Computed values

| Compound | Symmetry | Functional | Volume [Å³/atom] |
|---|---|---|---|
| Ga4Co3Sc2 | Fmmm, no. 69 | r²SCAN | 14.9 |
| Sc4MgCuGa2 | R-3m | r²SCAN | 19.0 |
| PrLaCs2S4 | P2/m, no. 10 | r2SCAN+rVV10 | 31.9 |
| Ir5La2Ge3 | Ibam, no. 72 | r²SCAN | 18.8 |